Computed values

DFT (PBEsol) run on Sc₃In₃Ga₂N₈ (space group #10), +2.4% (010) biaxial strain (remark: without LO-TO splitting) finished: ω_max(Γ) = 599 cm^-1
r2SCAN meta-GGA run on Rb2LiRhBr6 (space group P-3m1), +3% uniaxial strain along [11-20] (remark: without LO-TO splitting) finished: ω_max(Γ) = 287 cm^-1
PET-OMat-S (machine-learned potential) run on Hf₂N₂Se (space group #194), +1.5% (0001) biaxial strain (remark: without LO-TO splitting) finished: ω_max(Γ) = 661 cm^-1
r2SCAN meta-GGA run on ScAlN₂ (space group #115), 2 GPa (remark: without LO-TO splitting) finished: ω_max(Γ) = 677 cm^-1
r2SCAN meta-GGA run on FrScSe2 (space group R-3m), on the lattice of FrLuSe2 (remark: without LO-TO splitting) finished: ω_max(Γ) = 247 cm^-1
DFT (PBEsol) run on Na₂TlInBr₄ (space group #10), uniaxial strain ε = +1.5% along [100] (remark: without LO-TO splitting) finished: ω_max(Γ) = 149 cm^-1
HSE06+D3(BJ) run on 1T-TiS2 (space group P-3m1), +3.38% shear strain between [11-20] and [1-100] (remark: without LO-TO splitting) finished: ω_max(Γ) = 415 cm^-1
DFT (PBEsol) run on PbRe2O6 (space group P-31m) (remark: doubtful; without LO-TO splitting) finished: ω_max(Γ) = 620 cm^-1
DFT (PBEsol) run on Mo₄GeC₂Sb (space group #187) (remark: without LO-TO splitting) finished: ω_max(Γ) = 615 cm^-1
DFT (PBEsol) run on Cu₂ZnCdV₂O₈ (space group #12), under biaxial strain of +4.5% in the (001) plane, other dimensions fixed (remark: without LO-TO splitting) finished: ω_max(Γ) = 826 cm^-1
r2SCAN meta-GGA run on epsilon-Ti₂N (space group #136), uniaxial strain ε = +0.75% along [110] (remark: without LO-TO splitting) finished: ω_max(Γ) = 641 cm^-1
MACE-MPA-0 (machine-learned potential) run on KCa₄Sb₃ (space group #123) (remark: without LO-TO splitting) finished: ω_max(Γ) = 192 cm^-1